Crystal & Symmetry & System & Functional & Calculated minimum vertical band gap [eV] & experimental value \\
\hline
trigonal beryllium chloride & P-3m1, No. 164 & - & HSE & 7.749 & - \\
rhombohedral Al2CTe & R3m, No. 160 & (11-20) facet, 7.2 Å film & HSE & 1.584 & - \\
rhombohedral SnPbSSe & R3m, No. 160 & (11-20) facet, 6.3 Å film & PBE0@PBE & 1.715 & - \\
wurtzite indium nitride & P6_3mc, No. 186 & (10-10) facet, 12.4 Å film & rSCAN & 0.350 & bulk InN (P63mc): band gap 0.7 eV (approximate) \\